Calculations on a 2D form of Y2Te2Se with LDA yield an electron affinity (EA) of 5.2 eV.
With WC, we obtain for a sheet of GaTe (+6% uniaxial strain in its plane, at right angles to a shortest lattice vector) an electron affinity (EA) of 4.3 eV.
With r2SCAN+rVV10, we obtain for a sheet of SnPt2S2Te3Se (+2.4% uniaxial strain along a shortest lattice vector, other dimensions held) (remark: doubtful) an electron affinity (EA) of 4.2 eV.
Calculations on a 2D form of InGaS2 (isotropic in-plane strain of -2%) with HSEsol (remark: doubtful) yield an electron affinity (EA) of 3.8 eV.
Calculations on a 2D form of GeBiSbTe4 (uniaxial strain ε_yy = +1%, y in-plane and ⊥ shortest lattice vector) with LDA (remark: doubtful) yield an electron affinity (EA) of 5.3 eV.
Calculations on a sheet of Pt4SeS7 with PBEsol (remark: doubtful) yield an electron affinity (EA) of 4.7 eV.
Calculations on a 2D form of Hf3S4Se2 (isotropic in-plane strain of -1.5%) with PBE yield an electron affinity (EA) of 5.1 eV.
Calculations on a 2D form of AlNbAs2I2 with HSE06@PBE (remark: doubtful) yield an electron affinity (EA) of 4.8 eV.
Calculations on a 2D form of As2Se3 (diarsenic triselenide) (uniaxial Δa/a_0 = +2.4%, with a the shortest lattice vector) with LDA yield an electron affinity (EA) of 4.8 eV.
Calculations on a 2D form of Ge2SSe (uniaxial strain ε_yy = +1%, y in-plane and ⊥ shortest lattice vector) with PBEsol yield an electron affinity (EA) of 3.4 eV.
With PBEsol, we obtain for a 2D form of Bi2P2SeS3Te2 (remark: doubtful) an electron affinity (EA) of 4.9 eV.
With r2SCAN, we obtain for a sheet of HfSnS4 an electron affinity (EA) of 6.3 eV.
Calculations on a sheet of H2ZnO2 with PBE+D3 yield an electron affinity (EA) of 1.1 eV.
With PBE+D3(BJ), we obtain for a sheet of MgI2 (+1.6% uniaxial strain in its plane, at right angles to a shortest lattice vector, other dimensions held) an electron affinity (EA) of 2.8 eV.
With SCAN, we obtain for a 2D form of InGaSSe an electron affinity (EA) of 4.4 eV.
Calculations on a 2D form of SnGeBi4Te8 with HSE06@PBE yield an electron affinity (EA) of 4.1 eV.